r2SCAN+rVV10 predicts that the reaction Ge2H6(g) → GeH3* + GeH3* (dissociative adsorption; GeH3 goes to the Ga atom and GeH3 to the Si atom) at the two atoms of one dimer (bare Si and bare Ga) on otherwise H-saturated Si(001)(2×1) (2.36 nm² simulation cell) has a ΔZPE‡ (transition state minus adsorbed state) of -0.08 eV, a zero-point vibrational contribution to the energy of the activated complex, relative to the separated reactants of -0.06 eV, a zero-point correction to E_ads before reaction of 0.02 eV and a ZPE correction to the reaction energy, separated reactants → product of -0.02 eV.
optB88-vdW//rev-vdW-DF2 predicts that the reaction Mo(CH2CHCH2)(Cp)* → Mo(Cp)* + CH2CHCH2* on Mo(321) (remark: the same calculation in rev-vdW-DF2 missed its lab check) has a forward barrier Ea,fwd, referenced to the adsorbed reactant of 1.06 eV.
r2SCAN with HSE06 band edges predicts that the Zn interstitial (Zn_i) in cubic dysprosium(III) oxide (remark: a lower state may be missing) has an upper limit of the stable charge-state range of 2 e.
rev-vdW-DF2//r2SCAN+rVV10 gives the ligand transfer F* + SiCl4 → Cl* + SiFCl3, which hands Cl to a top Ca atom (originally bonded to 7 F) on (111) CaF2 surface (in-plane supercell area: 1.52 nm2) (remark: not checked against measurements) an adsorption energy of the reactant in the initial state, negative when bound of -0.28 eV, a ΔE (separated reactants → separated products) of -0.59 eV, a ΔE_rxn (separated reactants → adsorbed products, before desorption) of -0.88 eV and a product desorption energy of 0.30 eV.
r2SCAN+rVV10 predicts that a 4-atom indium nucleus on the clean α-Al2O3(0001) surface (lowest-energy structure found, unreacted with the surface) (remark: this method missed its lab check; the flat form isn't level) has an Eb/n relative to isolated adatoms (positive = attractive) of 0.43 eV, an energy cost of splitting off one atom as an isolated adatom of 0.90 eV, an energy released per atom on forming the adsorbed cluster from free gas-phase atoms (positive if exothermic) of 2.22 eV and an E_frag (2 + 2 atoms, fragments adsorbed) of 0.56 eV.
r2SCAN+rVV10 gives the reaction O-H* + SiMe(OMe)3 → O-SiMe(OMe)2* + MeOH (first ligand exchange) on OH-functionalized amorphous SiO2 (4.1 groups/nm²) (computational cell spanning 1.45 nm^2) (remark: one patch of a glass that a learned potential made) a zero-point correction to the barrier height measured from the adsorbed reactants of -0.05 eV, a zero-point correction to ETS − E(separated reactants) of -0.02 eV, a zero-point correction to the adsorption energy of the unreacted molecule of 0.03 eV and a zero-point energy correction to the reaction energy (separated reactants to separated products) of -0.01 eV.
r2SCAN+rVV10 gives the reaction H* + H* → H2(g) (recombinative desorption) at neighbouring atoms of two dimers in one row (Ge-H and Ge-H) on otherwise clean Ge(001)-2×1 with an in-plane strain of −3.0% (2.41 nm² simulation cell) (remark: a state with two lone dangling bonds may have a lower, spin-polarized form) a ZPE correction to the reaction energy, with separated products as the final state of -0.13 eV.
DD-PBE0 predicts that an O vacancy in amorphous In-Ga-Zn oxide (In:Ga:Zn = 1:3:6) (mean over samples) (remark: a learned potential made the glass; not checked against measurements) has a migration energy for long-range transport measured from the global-minimum site, charge state +2 of 1.58 eV.
harmonic transition-state theory on rev-vdW-DF2 predicts that the reaction Ru(chd)(CO)2* → Ru(chd)(CO)* + CO* on Ru(0001) (chd: 1,3-cyclohexadiene) (remark: this method missed its lab check on barriers) has a log10 of the forward rate constant in s⁻¹ at 200 °C of 9.6, a log10 of the forward rate constant in s⁻¹ at 300 °C of 10.2, a log10 of the forward rate constant in s⁻¹ at 400 °C of 10.7 and a log10(k_rev/s⁻¹) at 300 °C, per site at unit coverages of 8.2.
r2SCAN+rVV10 predicts that a short-circuited IrAl(001)/Al0.67Sc0.33N(0001)/IrAl(001) capacitor with a wurtzite film and Ir-terminated electrodes (8 cation planes thick, ordered alloy with zigzag chains of the rarer cation, CsCl-type IrAl strained to fit the film, abrupt single-domain model, at the interface that the polarization points away from) (remark: not checked against measurements; the electrode is strained by up to 5.7%) has a number of contacts per unit area between film N and electrode Ir atoms of 12.1 per nm², a shortest N(film)–Ir(electrode) distance of 2.04 angstrom, an average N–Ir contact length (N in the film, Ir in the electrode) of 2.14 angstrom, a number of contacts per unit area between film Sc and electrode Ir atoms of 12.1 per nm², a shortest Sc(film)–Ir(electrode) distance of 2.69 angstrom and an average Sc–Ir contact length (Sc in the film, Ir in the electrode) of 3.10 angstrom.
r2SCAN-D4//ωB97X-D3(BJ) predicts that the gas-phase formation of WO(SiH3)Cl3 and SiH3Cl from WOCl4 and Si2H6 by silylation (remark: not checked against measurements) has an enthalpy change of the reaction at 298 K of -4.9 kJ mol⁻¹.
PBE0-D3(BJ)//ωB97X-D3(BJ) predicts that the product complex of the gas-phase ligand exchange WO2Cl2 + Zn(C2H5)2 → WO2(C2H5)Cl + Zn(C2H5)Cl (singlet) (remark: not checked against measurements) has a relative enthalpy at 298 K (vs. separated reactants) of -111.2 kJ mol⁻¹.
a collision-limit estimate on ωB97M(2)//PBE0-D3(BJ) predicts that the gas-phase reaction AsH2(OEt) → AsH2 + OEt (remark: not checked against measurements) has a log10 of an upper bound on the high-pressure rate constant in s⁻¹ at 200 °C of -12.3, a log10 of an upper bound on the high-pressure rate constant in s⁻¹ at 300 °C of -6.8 and a log10 of an upper bound on the high-pressure rate constant in s⁻¹ at 400 °C of -2.9.
r2SCAN-D4//ωB97X-D3(BJ) predicts that the gas-phase EI fragmentation pathway RhF3 + e⁻ → RhF2 + F⁺ + 2e⁻ (remark: not checked against measurements) has a thermochemical onset at 0 K of 20.62 eV.
PBE0-D3(BJ)//ωB97X-D3(BJ) predicts that the gas-phase dissociative ionization e⁻ + PtMe(cod) → Pt(cod) + CH3⁺ + 2 e⁻ (cod: 1,5-cyclooctadiene) (remark: not checked against measurements) has a thermochemical onset at 0 K of 12.70 eV.
r2SCAN+rVV10 gives one H2O molecule in Ta2O5 in the amorphous state (at the bottleneck of one simulation cell, within a ring of 6 Ta and 6 O, centered 0.98 Å from the nearest atom of the unperturbed glass, shortest contact H···O 1.75 Å) (remark: a learned potential made the glass; bonds of the glass change; for the intact gas, which may also react with the glass; a lower path may be missing; the top is approximate, as no saddle converged) a diffusion jump length λ of 2.8 angstrom, a maximum displacement of any glass atom between the initial and final states of the hop of 1.0 angstrom, an energy barrier for that single jump from its higher-energy side at coarser settings of 0.31 eV and a barrier height of that single hop above the lower of its two minima, at coarser numerical settings of 0.97 eV.
r2SCAN gives Ru at the Σ5 (310)[001] symmetric tilt grain boundary in fcc Rh (solute in place of Rh, solute density per area 1.09 nm⁻²) a minimum Ru–Rh separation of 2.61 angstrom, a ruthenium solute charge by Bader partitioning of 0.27 e and an expansion normal to the boundary relative to the clean boundary of 0.00 angstrom.
LAK on r2SCAN geometries gives an O atom (bonded to 1 In, 1 Ga and 2 Zn; 3.40 Å from the defect) at an O vacancy holding one H (charge +1; as H on metal; the missing O was bonded to 1 Ga and 2 Zn; nearest metals Ga at 1.8 Å, Zn at 2.1 Å, Zn at 2.8 Å, In at 3.1 Å and Ga at 3.7 Å) in low-density amorphous InGaZnO4 (4.75 g/cm³) (remark: such values missed their lab check; a learned potential made the glass) a C_Q(¹⁷O) of 2.67 MHz.
ωB97M-V/SMD//B3LYP-D4 with no outer waters and a literature proton hydration energy predicts that the aqueous equilibrium HP2O7³⁻ ⇌ P2O7⁴⁻ + H⁺ (ligand, in any protonation state: pyrophosphate) (remark: this method missed its lab check; the method's mean absolute error on like measurements is 3.0 log units) has a dissociation constant (pKa, 25 °C) of 13.8 and a standard Gibbs energy of reaction (ΔrG°) at 25 °C of 78.6 kJ mol⁻¹.
CCSD(T)//ωB97X-D3(BJ) predicts that the gas-phase dissociative electron attachment e⁻ + Me2NNH2 → CH3N(CH2)NH2⁻ (as loosely held pieces) + H (parent molecule: 1,1-dimethylhydrazine) (remark: not checked against measurements) has a thermochemical onset at 0 K of 2.66 eV.
RPBE gives the Σ = 3 asymmetrical [1-10] tilt boundary (110)/(114) in b.c.c. tungsten (remark: not checked against measurements) a work of separation (W_sep) of 4.76 J m-2.
DD-PBE0 on HSE06 geometries gives a vacancy of Si next to interstitial H in zinc-blende SiGe (space group F-43m) (an ordered alloy, charge -1, spin 1, about C3v symmetry, nucleus: Ge with 4 Si at 2.40 to 2.42 Å, 4.09 Å from the atom with the most spin, mean of 6 alike) (remark: the isotropic part lacks core polarization) an isotropic ⁷³Ge hyperfine constant of -4.22 MHz and a ⁷³Ge axial hyperfine parameter b (defined by A∥ = a + 2b) of -0.92 MHz.
HSE06 on r2SCAN geometries predicts that an O atom (bonded to 2 In and 1 Zn; to 2 In and 2 Zn without the defect; 2.07 Å from the defect) at interstitial H (charge +1; as a hydroxyl; nearest metals In at 2.6 Å, In at 2.6 Å, Zn at 2.7 Å, Zn at 2.8 Å and Zn at 3.0 Å) in amorphous In-Zn oxide (In:Zn = 2:1) (remark: such values missed their lab check; a learned potential made the glass; includes a lasting rearrangement of the glass) has a C_Q(¹⁷O) of 3.32 MHz.
r2SCAN+rVV10 gives wurtzite AlN doped with 16.7% Y on the cation sites (fully relaxed, single Al40Y8N48 SQS) (remark: this method missed its lab check) a high-frequency dielectric constant perpendicular to the c axis of 4.72 and a high-frequency dielectric constant parallel to the c axis of 4.85.